Simulation summary

tetragonal Al2Mo5Rh (P-4m2) by r2SCAN => cell parameter a 4.905 Å, lattice constant c 4.998 Å, volumetric mass density 8.792 g cm⁻³, average nearest-neighbour interatomic distance 2.525 Å, mean Rh–neighbor distance (14 nearest neighbors) 2.867 Å
Mg2BeCd3Te6 (P3m1), Sb substituting for Te (site 3 of 6), 4.17% Sb by r2SCAN => cell parameter a 4.495 Å, lattice constant c 22.42 Å, average of the 4 shortest interatomic distances from the doping site 2.781 Å, ΔV_atom/V_atom -0.024 %